Relaxed structures from a DFT study of interstitial Al at the perfect 60° dislocation in Si (Fd-3m)

They can include metastable forms and reference structures, such as a clean host or a free molecule. Learned potentials proposed many of the starting structures, and made any amorphous part.

The defect in the dipole's cell (AlSi576, charge -1), relaxed in r2SCAN:
577
Lattice="18.2425 -18.9558 -1.0481 21.6862 18.9558 0.6063 0 0 15.3992" pbc="T T T"
Si 23.819 -0.413 -0.166
Si 25.954 0.44 -0.163
Si 17.628 -2.762 -0.056
Si 19.834 -16.197 0.004
Si 22.115 -15.394 0.019
Si 15.478 -3.599 0.008
Si 22.108 -3.562 -0.021
Si 24.318 -2.747 0.007
Si 15.491 -15.435 0.056
Si 15.644 -13.084 0.126
Si 22.281 -13.029 0.07
Si 24.552 -12.267 0.113
Si 17.849 -12.25 0.083
Si 17.894 -9.891 0.104
Si 24.598 -9.875 0.114
Si 20.104 -9.084 0.082
Si 13.499 -6.836 0.141
Si 20.051 -6.722 0.054
Si 26.847 -6.657 0.138
Si 15.641 -5.952 0.086
Si 22.263 -5.926 0.058
Si 11.295 -3.18 0.141
Si 13.541 -9.155 0.168
Si 26.853 -9.079 0.176
Si 29.101 -5.779 0.21
Si 29.103 -3.332 0.172
Si 11.341 -9.887 0.332
Si 10.89 -0.932 0.329
Si 31.537 -2.642 0.357
Si 9.124 -6.145 0.474
Si 38.809 -0.429 0.511
Si 32.24 -0.334 0.455
Si 34.515 0.394 0.517
Si 6.908 -6.784 0.592
Si 9.139 -3.858 0.583
Si 4.979 -2.74 0.749
Si 34.955 2.729 0.714
Si 30.798 3.83 0.879
Si 33.027 6.761 0.868
Si 5.427 -0.405 0.964
Si 7.704 0.313 1.035
Si 1.149 0.42 0.969
Si 30.81 6.119 0.983
Si 8.4 2.621 1.132
Si 28.595 9.864 1.123
Si 29.064 0.864 1.27
Si 28.646 3.127 1.286
Si 10.841 3.288 1.343
Si 10.842 5.741 1.3
Si 26.446 6.794 1.279
Si 13.087 9.053 1.323
Si 26.4 9.119 1.273
Si 24.294 13.075 1.337
Si 17.675 5.911 1.429
Si 24.296 5.932 1.371
Si 13.094 6.63 1.363
Si 19.886 6.711 1.422
Si 19.833 9.073 1.393
Si 15.34 9.857 1.373
Si 22.042 9.884 1.362
Si 22.088 12.243 1.385
Si 15.389 12.251 1.373
Si 17.659 13.017 1.41
Si 24.445 15.427 1.41
Si 15.623 2.723 1.497
Si 22.305 2.746 1.53
Si 17.831 3.546 1.513
Si 24.455 3.579 1.451
Si 17.83 15.382 1.461
Si 20.109 16.19 1.47
Si 13.976 -0.459 1.677
Si 20.533 -0.415 1.734
Si 16.116 0.387 1.669
Si 22.707 0.405 1.742
Si 27.166 -0.316 1.785
Si 18.767 -15.396 1.939
Si 18.757 -3.568 1.886
Si 14.376 -2.809 1.928
Si 20.941 -2.761 1.88
Si 16.534 -16.241 1.96
Si 18.938 -13.037 1.998
Si 21.174 -12.233 1.996
Si 21.224 -9.867 2.007
Si 16.799 -9.098 2.034
Si 23.461 -9.079 2.028
Si 16.739 -6.745 2.012
Si 23.422 -6.701 1.995
Si 18.923 -5.928 1.971
Si 25.657 -5.89 2.039
Si 12.363 -3.907 2.045
Si 25.545 -3.507 1.963
Si 27.786 -2.624 2.025
Si 14.585 -12.265 2.06
Si 14.615 -9.928 2.09
Si 27.977 -9.925 2.12
Si 12.435 -6.19 2.119
Si 30.233 -6.634 2.154
Si 32.518 -5.889 2.248
Si 10.238 -9.164 2.295
Si 32.643 -3.503 2.286
Si 34.986 -2.767 2.346
Si 31.208 0.697 2.302
Si 10.228 -6.863 2.359
Si 35.517 -0.44 2.435
Si 5.86 -5.96 2.541
Si 8.119 -2.95 2.543
Si 37.779 0.379 2.45
Si 5.93 -3.631 2.641
Si 31.765 2.936 2.748
Si 33.971 3.609 2.661
Si 10.843 -0.898 2.775
Si 34.064 5.94 2.764
Si 2.188 -0.392 2.895
Si 4.473 0.414 2.934
Si 8.564 -0.667 2.955
Si 4.958 2.748 2.992
Si 29.717 6.828 2.956
Si 29.697 9.131 3.02
Si 7.301 3.469 3.06
Si 7.424 5.859 3.095
Si 27.545 6.058 3.201
Si 9.711 6.597 3.202
Si 11.965 9.893 3.232
Si 25.31 9.93 3.196
Si 25.34 12.26 3.241
Si 12.149 2.623 3.324
Si 27.636 3.737 3.303
Si 14.285 5.873 3.309
Si 16.518 6.689 3.342
Si 23.19 6.735 3.293
Si 16.479 9.068 3.307
Si 23.133 9.088 3.276
Si 18.716 9.859 3.318
Si 18.767 12.226 3.331
Si 21.004 13.034 3.321
Si 25.555 2.795 3.395
Si 14.396 3.491 3.386
Si 21.176 3.56 3.438
Si 21.008 5.918 3.35
Si 21.18 15.392 3.384
Si 23.42 16.23 3.363
Si 12.688 0.303 3.504
Si 18.994 2.749 3.46
Si 17.227 -0.422 3.638
Si 19.391 0.403 3.634
Si 23.904 -0.394 3.694
Si 26.062 0.48 3.695
Si 22.111 -3.554 3.827
Si 17.638 -2.766 3.802
Si 19.832 -16.194 3.855
Si 15.484 -15.435 3.895
Si 22.11 -15.387 3.868
Si 22.279 -13.023 3.919
Si 17.849 -12.25 3.932
Si 20.105 -9.082 3.931
Si 20.053 -6.718 3.901
Si 15.643 -5.956 3.942
Si 22.266 -5.921 3.906
Si 15.491 -3.601 3.854
Si 11.218 -2.999 3.855
Si 24.325 -2.74 3.855
Si 15.641 -13.08 3.966
Si 24.55 -12.262 3.961
Si 17.894 -9.89 3.952
Si 24.597 -9.871 3.962
Si 13.548 -9.183 4.048
Si 26.852 -9.076 4.025
Si 13.514 -6.872 4.046
Si 26.843 -6.652 3.985
Si 29.093 -5.767 4.048
Si 29.085 -3.315 4.003
Si 11.342 -9.904 4.187
Si 31.513 -2.649 4.195
Si 32.106 -0.322 4.223
Si 9.135 -6.095 4.312
Si 34.435 0.4 4.33
Si 6.919 -6.752 4.435
Si 9.131 -3.796 4.408
Si 38.808 -0.433 4.365
Si 5.005 -2.741 4.614
Si 34.943 2.728 4.551
Si 30.811 3.792 4.748
Si 33.023 6.744 4.724
Si 1.13 0.426 4.814
Si 30.808 6.089 4.843
Si 5.53 -0.417 4.855
Si 7.875 0.292 4.972
Si 8.433 2.627 4.993
Si 28.6 9.894 4.969
Si 26.422 6.867 5.095
Si 26.391 9.176 5.104
Si 10.856 3.296 5.202
Si 10.848 5.746 5.155
Si 24.291 5.958 5.215
Si 13.098 6.631 5.215
Si 13.089 9.054 5.175
Si 19.833 9.074 5.242
Si 15.342 9.855 5.226
Si 22.043 9.887 5.209
Si 15.39 12.246 5.227
Si 22.09 12.245 5.235
Si 24.3 13.07 5.191
Si 15.613 2.724 5.344
Si 28.71 3.01 5.251
Si 24.445 3.607 5.301
Si 17.673 5.908 5.28
Si 19.885 6.71 5.272
Si 17.66 13.012 5.26
Si 17.83 15.376 5.311
Si 24.462 15.425 5.27
Si 20.107 16.186 5.319
Si 22.304 2.758 5.377
Si 17.827 3.541 5.363
Si 13.844 -0.503 5.5
Si 16.012 0.376 5.503
Si 20.56 -0.408 5.574
Si 22.725 0.418 5.573
Si 18.767 -3.567 5.741
Si 20.951 -2.756 5.732
Si 27.225 -0.324 5.678
Si 16.523 -16.236 5.806
Si 18.762 -15.398 5.79
Si 18.935 -13.039 5.849
Si 21.173 -12.235 5.848
Si 23.421 -6.701 5.846
Si 18.934 -5.926 5.823
Si 12.291 -3.738 5.809
Si 25.543 -3.505 5.816
Si 14.379 -2.811 5.766
Si 14.602 -12.279 5.916
Si 14.634 -9.952 5.95
Si 21.222 -9.867 5.858
Si 16.806 -9.095 5.885
Si 23.461 -9.08 5.879
Si 16.75 -6.74 5.863
Si 12.388 -6.063 5.935
Si 25.655 -5.888 5.89
Si 27.788 -2.636 5.88
Si 27.977 -9.917 5.969
Si 30.229 -6.616 6
Si 10.243 -9.144 6.136
Si 32.517 -5.879 6.094
Si 32.642 -3.49 6.127
Si 10.221 -6.841 6.199
Si 34.983 -2.762 6.19
Si 31.372 0.653 6.212
Si 35.473 -0.429 6.257
Si 37.757 0.384 6.288
Si 29.082 0.907 6.283
Si 5.877 -5.951 6.397
Si 8.181 -2.947 6.418
Si 5.974 -3.62 6.506
Si 34.013 3.617 6.519
Si 31.823 2.935 6.609
Si 34.08 5.945 6.618
Si 2.167 -0.39 6.723
Si 4.433 0.425 6.742
Si 4.957 2.753 6.833
Si 29.712 6.853 6.795
Si 8.766 -0.723 6.913
Si 7.301 3.484 6.9
Si 7.423 5.87 6.94
Si 29.702 9.154 6.862
Si 27.503 6.188 7.02
Si 27.574 3.907 7.077
Si 9.71 6.606 7.05
Si 23.19 6.75 7.142
Si 23.135 9.1 7.126
Si 11.963 9.905 7.079
Si 25.318 9.93 7.059
Si 25.354 12.263 7.098
Si 12.152 2.592 7.182
Si 25.554 2.828 7.226
Si 14.393 3.481 7.24
Si 14.283 5.866 7.161
Si 21.011 5.923 7.2
Si 16.516 6.685 7.193
Si 16.478 9.064 7.158
Si 18.715 9.857 7.169
Si 18.765 12.223 7.182
Si 21.001 13.029 7.171
Si 21.173 15.388 7.231
Si 23.407 16.229 7.205
Si 18.998 2.751 7.309
Si 21.18 3.563 7.29
Si 12.753 0.278 7.428
Si 17.224 -0.417 7.453
Si 23.857 -0.383 7.544
Si 19.4 0.405 7.464
Si 25.989 0.499 7.521
Si 17.63 -2.759 7.645
Si 19.834 -16.197 7.704
Si 22.115 -15.394 7.719
Si 15.48 -3.596 7.709
Si 22.121 -3.547 7.68
Si 24.333 -2.723 7.709
Si 15.495 -15.436 7.758
Si 15.645 -13.084 7.827
Si 22.282 -13.027 7.77
Si 24.553 -12.264 7.813
Si 17.851 -12.248 7.784
Si 17.896 -9.888 7.804
Si 24.599 -9.871 7.813
Si 20.108 -9.079 7.783
Si 13.501 -6.834 7.841
Si 20.057 -6.715 7.755
Si 26.847 -6.645 7.836
Si 15.643 -5.95 7.786
Si 22.27 -5.914 7.758
Si 11.296 -3.178 7.841
Si 13.543 -9.153 7.868
Si 26.854 -9.072 7.876
Si 29.097 -5.757 7.903
Si 29.097 -3.3 7.863
Si 11.343 -9.884 8.032
Si 10.89 -0.93 8.029
Si 31.535 -2.645 8.052
Si 32.214 -0.339 8.139
Si 9.126 -6.139 8.175
Si 38.804 -0.428 8.209
Si 34.498 0.392 8.218
Si 6.909 -6.777 8.293
Si 9.14 -3.854 8.284
Si 4.979 -2.74 8.449
Si 34.961 2.726 8.414
Si 30.809 3.836 8.567
Si 33.03 6.764 8.566
Si 5.428 -0.405 8.664
Si 7.704 0.313 8.734
Si 1.146 0.418 8.668
Si 29.056 0.933 8.712
Si 30.813 6.125 8.68
Si 8.401 2.621 8.832
Si 28.595 9.873 8.824
Si 28.642 3.179 8.978
Si 10.841 3.289 9.043
Si 10.843 5.742 8.999
Si 26.423 6.849 8.986
Si 13.087 9.057 9.021
Si 26.389 9.16 8.978
Si 24.294 13.074 9.038
Si 24.449 3.62 9.143
Si 17.676 5.913 9.129
Si 24.284 5.964 9.064
Si 13.094 6.632 9.062
Si 19.886 6.713 9.121
Si 19.833 9.075 9.093
Si 15.341 9.858 9.074
Si 22.043 9.886 9.062
Si 22.088 12.243 9.085
Si 15.388 12.251 9.075
Si 17.659 13.017 9.11
Si 24.446 15.426 9.11
Si 15.624 2.724 9.196
Si 22.31 2.761 9.23
Si 17.831 3.548 9.212
Si 17.829 15.383 9.161
Si 20.109 16.189 9.17
Si 13.976 -0.458 9.377
Si 20.551 -0.405 9.436
Si 16.115 0.388 9.368
Si 22.728 0.422 9.447
Si 27.235 -0.286 9.501
Si 18.769 -15.394 9.64
Si 18.764 -3.563 9.586
Si 14.376 -2.809 9.628
Si 20.95 -2.752 9.581
Si 16.536 -16.24 9.662
Si 18.94 -13.035 9.698
Si 21.177 -12.23 9.695
Si 21.228 -9.862 9.707
Si 16.799 -9.097 9.734
Si 23.466 -9.071 9.728
Si 16.742 -6.743 9.712
Si 23.431 -6.689 9.695
Si 18.927 -5.923 9.671
Si 25.667 -5.873 9.742
Si 12.363 -3.907 9.745
Si 25.565 -3.483 9.667
Si 27.815 -2.601 9.748
Si 14.582 -12.267 9.76
Si 14.614 -9.929 9.79
Si 27.977 -9.922 9.818
Si 12.435 -6.189 9.819
Si 30.229 -6.623 9.852
Si 32.516 -5.883 9.948
Si 10.238 -9.162 9.994
Si 32.64 -3.496 9.987
Si 34.983 -2.764 10.045
Si 31.163 0.704 9.981
Si 10.229 -6.861 10.059
Si 35.509 -0.437 10.134
Si 37.774 0.381 10.149
Si 5.86 -5.958 10.243
Si 8.119 -2.949 10.244
Si 5.93 -3.63 10.342
Si 31.761 2.935 10.442
Si 33.971 3.602 10.357
Si 10.842 -0.898 10.475
Si 34.06 5.934 10.462
Si 2.188 -0.393 10.594
Si 4.473 0.414 10.633
Si 8.564 -0.666 10.655
Si 4.958 2.748 10.691
Si 29.716 6.833 10.652
Si 29.699 9.135 10.719
Si 7.302 3.47 10.759
Si 7.424 5.86 10.794
Si 27.534 6.095 10.887
Si 9.711 6.599 10.901
Si 11.963 9.901 10.928
Si 25.306 9.939 10.911
Si 25.338 12.266 10.949
Si 12.149 2.623 11.023
Si 27.627 3.783 10.991
Si 14.285 5.874 11.007
Si 16.519 6.69 11.042
Si 23.186 6.74 10.998
Si 16.479 9.069 11.008
Si 23.131 9.092 10.98
Si 18.716 9.859 11.019
Si 18.767 12.226 11.031
Si 21.005 13.032 11.023
Si 25.544 2.837 11.077
Si 14.396 3.492 11.085
Si 21.175 3.564 11.137
Si 21.005 5.922 11.051
Si 21.18 15.391 11.084
Si 23.42 16.228 11.064
Si 12.688 0.303 11.203
Si 18.994 2.75 11.158
Si 17.227 -0.423 11.335
Si 19.391 0.404 11.33
Si 23.921 -0.383 11.402
Si 26.084 0.534 11.414
Si 22.123 -3.544 11.528
Si 17.637 -2.766 11.501
Al 28.919 0.542 11.537
Si 19.833 -16.193 11.554
Si 15.485 -15.43 11.595
Si 22.111 -15.386 11.567
Si 22.28 -13.023 11.618
Si 17.851 -12.247 11.631
Si 20.108 -9.078 11.63
Si 20.058 -6.713 11.6
Si 15.64 -5.96 11.641
Si 22.272 -5.913 11.606
Si 15.489 -3.604 11.553
Si 11.217 -3 11.555
Si 24.342 -2.73 11.562
Si 15.642 -13.077 11.665
Si 24.551 -12.261 11.66
Si 17.896 -9.887 11.652
Si 24.599 -9.87 11.661
Si 13.541 -9.191 11.747
Si 26.853 -9.075 11.723
Si 13.51 -6.878 11.745
Si 26.847 -6.652 11.686
Si 29.095 -3.316 11.714
Si 29.098 -5.77 11.756
Si 11.333 -9.919 11.885
Si 31.511 -2.636 11.896
Si 32.112 -0.303 11.915
Si 9.133 -6.097 12.012
Si 34.447 0.41 12.039
Si 6.918 -6.755 12.135
Si 9.13 -3.797 12.108
Si 38.809 -0.433 12.061
Si 5.005 -2.741 12.315
Si 34.945 2.735 12.253
Si 30.779 3.758 12.435
Si 33.007 6.725 12.421
Si 1.13 0.426 12.511
Si 30.788 6.062 12.54
Si 5.53 -0.417 12.555
Si 7.874 0.292 12.672
Si 8.434 2.628 12.693
Si 28.599 9.891 12.67
Si 26.426 6.854 12.806
Si 26.393 9.166 12.812
Si 28.702 2.86 12.875
Si 10.856 3.296 12.901
Si 10.849 5.746 12.853
Si 24.292 5.952 12.916
Si 13.098 6.633 12.913
Si 13.088 9.057 12.872
Si 19.832 9.073 12.944
Si 15.341 9.857 12.925
Si 22.043 9.883 12.915
Si 15.389 12.248 12.926
Si 22.09 12.243 12.939
Si 24.3 13.07 12.899
Si 15.612 2.723 13.043
Si 24.442 3.602 13.004
Si 17.672 5.907 12.98
Si 19.884 6.709 12.974
Si 17.659 13.013 12.96
Si 17.829 15.377 13.01
Si 24.461 15.425 12.974
Si 20.106 16.186 13.018
Si 22.3 2.758 13.074
Si 17.826 3.54 13.063
Si 13.843 -0.505 13.198
Si 16.01 0.375 13.201
Si 20.554 -0.412 13.267
Si 22.716 0.418 13.27
Si 18.765 -3.569 13.439
Si 20.949 -2.758 13.43
Si 27.255 -0.382 13.432
Si 16.523 -16.235 13.506
Si 18.762 -15.398 13.489
Si 18.935 -13.039 13.548
Si 21.173 -12.236 13.546
Si 23.42 -6.705 13.545
Si 18.933 -5.928 13.521
Si 12.289 -3.742 13.508
Si 25.544 -3.521 13.521
Si 14.376 -2.814 13.464
Si 14.598 -12.28 13.614
Si 14.631 -9.954 13.649
Si 21.222 -9.869 13.557
Si 16.804 -9.096 13.584
Si 23.46 -9.083 13.578
Si 16.749 -6.741 13.562
Si 12.384 -6.069 13.634
Si 25.655 -5.899 13.591
Si 27.798 -2.68 13.604
Si 27.978 -9.919 13.668
Si 30.233 -6.626 13.702
Si 10.236 -9.155 13.834
Si 32.516 -5.874 13.792
Si 32.642 -3.482 13.828
Si 10.217 -6.85 13.897
Si 34.986 -2.759 13.89
Si 31.386 0.653 13.931
Si 35.489 -0.429 13.958
Si 37.766 0.384 13.987
Si 5.877 -5.953 14.097
Si 8.18 -2.948 14.117
Si 5.974 -3.622 14.206
Si 34.001 3.616 14.218
Si 29.104 0.824 14.251
Si 31.804 2.94 14.312
Si 34.075 5.943 14.317
Si 2.167 -0.389 14.422
Si 4.432 0.426 14.442
Si 4.957 2.754 14.532
Si 29.706 6.833 14.493
Si 8.766 -0.724 14.613
Si 7.301 3.484 14.599
Si 7.423 5.87 14.639
Si 29.696 9.137 14.56
Si 27.591 3.799 14.745
Si 27.516 6.104 14.704
Si 9.711 6.605 14.749
Si 23.138 9.089 14.831
Si 11.965 9.9 14.78
Si 25.322 9.917 14.766
Si 25.355 12.254 14.803
Si 12.152 2.591 14.882
Si 25.545 2.782 14.924
Si 14.393 3.481 14.939
Si 14.282 5.866 14.86
Si 21.012 5.918 14.902
Si 16.515 6.684 14.893
Si 23.196 6.735 14.85
Si 16.477 9.064 14.857
Si 18.713 9.856 14.869
Si 18.764 12.222 14.881
Si 21 13.03 14.872
Si 21.172 15.388 14.931
Si 23.405 16.232 14.906
Si 18.995 2.748 15.008
Si 21.179 3.558 14.99
Si 17.22 -0.42 15.15
Si 12.753 0.276 15.127
Si 19.395 0.401 15.16
